crystal; symmetry; system; theory; remark; result
KSr2O6I; R-3; -0.75% biaxial strain in the (11-20) plane; DFT-PBEsol; without LO-TO splitting; ω_max(Γ) 697 1/cm
ZnMg₂C₃N₆; C2/m; at a pressure of 16 GPa; HISS+SOC; -; theoretical min. direct gap 5.683 eV
Ga₂Ag₂STe₃; P3m1; -; HSE06+D3(BJ); -; V/N 25 Å³ per atom
ScYSb₂O₈; I4̄m2; -; DFT-PBEsol; -; conduction-band effective mass 0.38 m0